formula & symmetry & functional & modulus of rigidity [GPa] & Young's modulus [GPa] \\
\hline
CoScSi$_{2}$Zr & C2/m & DFT (r2SCAN) & 98 & 239 \\